Simulation summary

Bi2 O6 Se1 (Ccce) was studied in HISS+SOC, where its theoretical lowest direct band-gap energy E_dir equals 3.573 eV.